Task: estimate the hybrid DFT (HSE06) result for V_Zr in zircon (ZrSiO4) (charge -3, spin 1/2, about Cs symmetry, nucleus: Si with 4 O at 1.60 to 1.69 Å, 1.69 Å from the atom with the most spin) (remark: this charge is never the stable one; the state is in doubt; the isotropic part lacks core polarization).
Answer: ²⁹Si isotropic hyperfine coupling constant 32.9 MHz and ²⁹Si anisotropic HFCC A_aniso (A∥ = A_iso + 2A_aniso) -0.99 MHz

Q: What does RPBE//rev-vdW-DF2 give for Al(CH3)I* → Al(CH3)* + I* on the Al-terminated Al3Ta(110) surface (remark: the saddle has no imaginary mode on a rigid slab)?
A: The activation energy from the adsorbed reactant is 0.25 eV.

Q: What does rev-vdW-DF2//r2SCAN+rVV10 give for the reaction SiH3CH3(g) → SiH2CH3* + H* (dissociative adsorption; SiH2CH3 goes to the Ge atom and H to the Si atom) at the two atoms of one dimer (bare Si and bare Ge) on otherwise H-terminated Si(001)-(2×1) (2.36 nm² cell) (remark: r2SCAN+rVV10 missed its lab check on barriers)?
A: The activation energy from the adsorbed state is 0.40 eV, the E_TS relative to separated reactants is -0.08 eV and the E_a,rev is 1.83 eV.

Task: estimate the LDA on r2SCAN+rVV10 geometries result for a shorted MIM capacitor with a wurtzite Al0.67Sc0.33N(0001) dielectric and Mo(110) electrodes (8 cation planes thick, ordered alloy with zigzag chains of the rarer cation, bcc Mo strained to fit the film, abrupt single-domain model, with 2/3 N added for each outermost cation at its top interface, polarized toward the top interface) (remark: the same calculation in HSE06 missed its lab check).
Answer: n-type Schottky barrier with polarisation pointing away from the interface 0.79 eV, electron barrier height for polarization directed toward the interface 1.31 eV, φ_Bp at the interface where P points from the electrode into the film 2.03 eV and p-type SBH (polarization into the interface) 1.51 eV

Q: What does DFT-PBEsol give for orthorhombic antipolar ZrO2 (space group No. 61, Pbca) containing lanthanum on 6.25% of its cation sites and charge-balancing oxygen vacancies on 1.56% of its O sites (stress-free, one quasi-random Zr30La2O63 cell) (remark: not checked against measurements)?
A: The energy above the polar orthorhombic phase (Pca2_1) is -4.0 meV per formula unit.

Q: What does optB88-vdW//r2SCAN+rVV10 give for the reaction SiMe2(NMe2)2 → SiMe2(NMe2)* + NMe2* (SiMe2(NMe2)2 = bis(dimethylamino)dimethylsilane) on bare (111) face of copper (0.88 nm² cell) (remark: r2SCAN+rVV10 missed its lab check on barriers; a lower path may exist; crowded by its periodic images)?
A: The activation barrier from the adsorbed state is 1.46 eV and the E_TS relative to the separated reactants is 0.52 eV.

Q: What does r2SCAN+rVV10 give for amorphous SiO2 with 4.1 OH per nm² (remark: one small patch, and a learned potential made the glass; the surface is metastable, as it has a lower form; a thin slab's edges, which may be those of its other face)?
A: The valence band edge position vs. vacuum is -8.15 eV and the energy of the bottom of the conduction band, with the vacuum level as zero is -1.94 eV.

Q: What does transition-state theory on r2SCAN+rVV10 give for the reaction Mo(CO)6 → Mo(CO)5* + CO* on bare (111) face of platinum (1.07 nm² cell, gas at 10 Pa) (remark: this method missed its lab check on sticking probabilities; a lower, reacted state exists; its electronic state is in doubt)?
A: The Arrhenius E_a of the reaction from the adsorbed state at 250 °C is 0.07 eV, the log10 A (s⁻¹), reaction from the adsorbed state, 250 °C is 12.8, the decadic logarithm of the rate coefficient in s⁻¹ for reaction out of the adsorbed state at 250 °C is 12.1, the lg(k_rev/s⁻¹), T = 250 °C is 2.0 and the log10 of the fraction of impinging molecules that react at 250 °C is 0.0.